DFT results

disilicon dinitride oxide, primary O recoil, sinoite structure, axes c < b < a, bonded to 2 Si, 200-atom cell at 0 K, kicked about 3° off the line of one of its bonds, towards that neighbour, 3° from pointing at a bonded neighbour, 84° from the c axis, on a line that passes 0.1 Å from the Si atom 1.6 Å ahead
functional: r2SCAN molecular dynamics
remark: the pseudopotentials are a few % off in the closest collision
greatest kinetic energy of any other atom (after a recoil of 46.9 eV): 35.3 eV
greatest kinetic energy of any other atom (after a recoil of 51.4 eV): 39.1 eV

MgO [Fm-3m], recoiling O atom, bonded to 6 Mg, 184-atom cell at 0 K, kicked about 3° off [211], 33° from pointing at a bonded neighbour, on a line that passes 1.1 Å from the Mg atom 1.8 Å ahead
functional: r2SCAN molecular dynamics
greatest kinetic energy of any other atom (after a recoil of 39.1 eV): 14.2 eV

Sb2Te3, recoiling Te atom, tetradymite structure, bonded to 6 Sb, 140-atom cell at 0 K, at r2SCAN+rVV10's lattice, kicked along [-0.35 1 -0.65 0.03], 36° from pointing at a bonded neighbour, on a line that passes 0.9 Å from the Te atom 4.2 Å ahead
functional: r2SCAN molecular dynamics
greatest kinetic energy of any other atom (after a recoil of 6.91 eV): 1.5 eV
greatest kinetic energy of any other atom (after a recoil of 9.95 eV): 2.1 eV
greatest kinetic energy of any other atom (after a recoil of 10.9 eV): 2.3 eV
greatest kinetic energy of any other atom (after a recoil of 11.9 eV): 2.5 eV

aluminium arsenide [F-43m, No. 216], primary Al recoil, bonded to 4 As, 144-atom cell at 0 K, kicked along [1 1 0.17], 28° from pointing at a bonded neighbour, on a line that passes 0.5 Å from the Al atom 4.0 Å ahead
functional: r2SCAN molecular dynamics
greatest kinetic energy of any other atom (after a recoil of 6.91 eV): 1.9 eV
greatest kinetic energy of any other atom (after a recoil of 8.29 eV): 2.3 eV
greatest kinetic energy of any other atom (after a recoil of 9.95 eV): 2.7 eV
greatest kinetic energy of any other atom (after a recoil of 11.9 eV): 3.1 eV
greatest kinetic energy of any other atom (after a recoil of 14.3 eV): 3.6 eV
greatest kinetic energy of any other atom (after a recoil of 15.7 eV): 3.9 eV

carborundum [P63mc, No. 186], primary C recoil, 4H polytype, on one of the polytype's inequivalent sites, bonded to 4 Si, 192-atom cell at 0 K, kicked about 3° off [000-1], 3° from pointing at a bonded neighbour, on a line that passes 0.1 Å from the Si atom 1.9 Å ahead
functional: r2SCAN molecular dynamics
greatest kinetic energy of any other atom (after a recoil of 97.2 eV): 67.3 eV
greatest kinetic energy of any other atom (after a recoil of 106 eV): 74.0 eV

indium gallium zinc oxide, primary O recoil, layered, Ga/Zn-ordered structure, axes b < a < c, bonded to 1 Ga and 3 In, 182-atom cell at 0 K, kicked along [-0.05 1 0.05], 39° from pointing at a bonded neighbour, on a line that passes 0.5 Å from the O atom 3.3 Å ahead
functional: r2SCAN molecular dynamics
remark: may be off, as a trajectory didn't conserve energy well
greatest kinetic energy of any other atom (after a recoil of 15.7 eV): 0.8 eV

WSe2, recoiling Se atom, 2H polytype, bonded to 3 W, 150-atom cell at 0 K, at r2SCAN+rVV10's lattice, kicked about 3° off [10-10], 65° from pointing at a bonded neighbour, on a line that passes 1.5 Å from the W atom 3.9 Å ahead
functional: r2SCAN molecular dynamics
greatest kinetic energy of any other atom (after a recoil of 24.8 eV): 4.4 eV
greatest kinetic energy of any other atom (after a recoil of 29.7 eV): 5.4 eV
greatest kinetic energy of any other atom (after a recoil of 35.7 eV): 6.5 eV
greatest kinetic energy of any other atom (after a recoil of 42.8 eV): 7.3 eV
greatest kinetic energy of any other atom (after a recoil of 46.9 eV): 7.8 eV
greatest kinetic energy of any other atom (after a recoil of 51.4 eV): 8.1 eV

indium monophosphide [F-43m, No. 216], primary P recoil, bonded to 4 In, 144-atom cell at 0 K, kicked along [-0.08 -1 -0.75], 33° from pointing at a bonded neighbour, on a line that passes 0.7 Å from the P atom 4.1 Å ahead
functional: r2SCAN molecular dynamics
greatest kinetic energy of any other atom (after a recoil of 6.91 eV): 1.3 eV
greatest kinetic energy of any other atom (after a recoil of 8.29 eV): 1.5 eV
greatest kinetic energy of any other atom (after a recoil of 9.95 eV): 1.8 eV
greatest kinetic energy of any other atom (after a recoil of 11.9 eV): 2.1 eV
greatest kinetic energy of any other atom (after a recoil of 14.3 eV): 2.3 eV
greatest kinetic energy of any other atom (after a recoil of 15.7 eV): 2.5 eV